Simulation summary

formula  space group  theory  volume [Å^3/atom]
Mo2Ge3  No. 12  DFT-r2SCAN  16.9
SrNi2Ga2  Fddd  DFT-r2SCAN  18.6